DFT results

| Compound | Symmetry | Theory | Remark | Mixing enthalpy with respect to Fm-3m Cs2NaAsBr6 and Fm-3m Cs2NaAsCl6 [meV atom⁻¹] |
|---|---|---|---|---|
| Cs2NaAsBr5Cl | I4mm, #107 | r²SCAN+D3(BJ) | doubtful: it includes the strain energy of another functional's geometry | 2.334 |